Calculated properties

diffusion of the interstitial B along the (011) twin boundary in MnP-type NiSi; DFT-PBEsol (remark: not checked against measurements); defect segregation energy, E_seg, from the NiSi bulk to the boundary (negative for attraction) -0.36 eV